{"formula": "CaBi2S4", "case": "neutral S vacancy (6-fold site) in a sheet, 28-atom cell", "xc": "GGA-PBEsol", "remark": "doubtful", "electron affinity [eV]": 5.18}
{"formula": "alpha-GeTe", "case": "point defect Cr_Ge, dopant: Cr, 12.5%", "xc": "MGGAC", "net spin magnetisation per cell [μB]": 3.999, "maximum local spin moment [μB]": 3.918}
{"formula": "TaRh3", "sg": "P63/mmc, no. 194", "case": "(0001) surface, 4.4 Å slab", "xc": "HSE", "WF [eV]": 4.80}
{"formula": "Hf3MoC2Si2", "sg": "P3m1", "case": "neutral Si vacancy (next to 3 Hf and 3 Mo), 32-atom cell, from the pure elements", "xc": "GGA-PBEsol", "formation energy [eV]": 2.47}
{"formula": "CaAuZn2Ge", "sg": "I4mm, no. 107", "case": "neutral point defect Vac_Zn, calculated in a cell of 25 atoms", "xc": "r²SCAN", "average outward displacement of the defect's nearest neighbors [Å]": -0.008, "greatest distance moved by any host atom [Å]": 0.135}
{"formula": "IrRhCo2", "sg": "I-4m2, no. 119", "xc": "r²SCAN", "lattice parameter a [Å]": 3.693, "unit cell dimension c [Å]": 7.385, "density [g cm⁻³]": 13.62, "mean NN distance [Å]": 2.611, "smallest interatomic separation [Å]": 2.611}
{"formula": "SrNiSnSi", "sg": "Pm, no. 6", "xc": "SOGGA11", "remark": "doubtful: it includes the strain energy of another functional's geometry", "mixing energy relative to SrNiSi2 and SrNiSn2 in the Cmcm structure [meV atom⁻¹]": 48.45}
{"formula": "Pd5AgSi", "sg": "P4/mmm, no. 123", "case": "point defect Pb_Ag, 1 out of 4", "xc": "r²SCAN", "density of states N(E) averaged over approximately EF ± 0.4 eV [states/eV per atom]": 0.423}